Simulation summary

Crystal & Space group & Case & Functional & Remark & CBM depth below vacuum [eV] \\
\hline
Bi$_{2}$Ba$_{2}$O$_{2}$S$_{3}$(20-1) & C2/m, monoclinic & terminated by S over Bi, from the bulk band edges & r2SCAN+rVV10 & - & 3.16 \\
GaInCu$_{2}$Te$_{2}$Se$_{2}$(20-1) & C2, monoclinic & terminated by Te over CuGa, from the bulk band edges & HSE06 hybrid DFT & - & 4.32 \\
Zn$_{2}$SrN$_{2}$(10-10) & P-3m1, trigonal & terminated by half a layer of Sr over ZnN, from the bulk band edges & r2SCAN meta-GGA & The ionisation energy lies outside the usual range, so it may be wrong & 0.67 \\
IrSrO$_{4}$(111) & C2/c, monoclinic & terminated by O over O and O, from the bulk band edges & HSE06 hybrid DFT & - & 4.94 \\
Sm$_{2}$OS$_{2}$(100) & P2$_{1}$/c, monoclinic & terminated by S over Sm, from the bulk band edges & r2SCAN meta-GGA & 4f levels left out & 2.39 \\
BeZnSi$_{2}$N$_{4}$(102) & I-4, tetragonal & terminated by N over ZnBeSi$_{2}$N$_{3}$, from the bulk band edges & HSE06 hybrid DFT & - & 2.48 \\
Cd2Zn2TeSe3 & C2 & (11-1) surface, ending in Te over CdZn, from the bulk band edges & r2SCAN+rVV10 & - & 4.53 \\
NiZnP$_{4}$O$_{12}$(100) & C2/c, monoclinic & terminated by O over PO, from the bulk band edges & r2SCAN+U & - & 4.16 \\
Ta$_{2}$Ca$_{2}$O$_{7}$(110) & C2/m, monoclinic & terminated by O over O and Ca, from the bulk band edges & HSE06 hybrid DFT & - & 1.96 \\
FeV2Se4 & Cm & (20-1) surface, ending in Se over Se and V, from the bulk band edges & HSE06 hybrid DFT & - & 4.67 \\
UFeSr$_{2}$O$_{6}$(10-1) & P2$_{1}$/c, monoclinic & terminated by O over O, from the bulk band edges & HSE06 hybrid DFT & - & 3.05 \\
NiSb$_{2}$F$_{8}$(110) & C2/c, monoclinic & terminated by 2 F over Sb, from the bulk band edges & r2SCAN+U & - & 3.94 \\
Ca3SnS4 & P4/mmm & (111) surface, ending in half a plane of SnS over CaS, from the bulk band edges & HSE06 hybrid DFT & - & 2.74 \\
GaZn$_{2}$O$_{2}$N(010) & Cmc2$_{1}$, orthorhombic & terminated by GaZn2O2N over GaZn2O2N, from the bulk band edges & r2SCAN meta-GGA & - & 4.55 \\
LaCO(010) & C2/m, monoclinic & terminated by LaCO over LaCO, from the bulk band edges & r2SCAN meta-GGA & - & 1.65 \\
Mg$_{2}$BaSe$_{3}$(011) & Immm, orthorhombic & terminated by half a layer of Ba over Se, from the bulk band edges & r2SCAN+rVV10 & - & 2.12 \\
Sr$_{2}$NF(210) & Fd-3m, cubic & terminated by Sr over Sr$_{2}$N$_{2}$F$_{2}$, from the bulk band edges & r2SCAN meta-GGA & - & 0.68 \\
ScYO$_{3}$(10-11) & P6$_{3}$/mmc, hexagonal & terminated by half a layer of Y over 2 O, from the bulk band edges & HSE06 hybrid DFT & - & 0.59 \\
ZnPr$_{2}$BaO$_{5}$(102) & I4/mcm, tetragonal & terminated by Pr over O, from the bulk band edges & r2SCAN meta-GGA & 4f levels left out & 0.78 \\
Ag2SnTe2Se & Cmc21 & (110) surface, ending in SnTeSe over Ag, from the bulk band edges & r2SCAN+rVV10 & - & 5.04 \\
BaNiS$_{2}$O$_{8}$(100) & C2/m, monoclinic & terminated by O over O, from the bulk band edges & HSE06 hybrid DFT & - & 3.08 \\
Al$_{6}$Ca$_{10}$Ge$_{9}$(11-20) & R-3m, rhombohedral & terminated by Ca over Ge, from the bulk band edges & r2SCAN meta-GGA & - & 3.31 \\
trirutile Al$_{2}$TeO$_{6}$(101) & - & terminated by O over Al, O, O and Te, from the bulk band edges & HSE06 hybrid DFT & - & 4.00 \\
Ba3P2 & I-42d & (110) surface, ending in half a plane of Ba over Ba2P2, P, Ba, 2 P, Ba, P, Ba2P2, 6 Ba and Ba2P2, from the bulk band edges & HSE06 hybrid DFT & - & 2.05 \\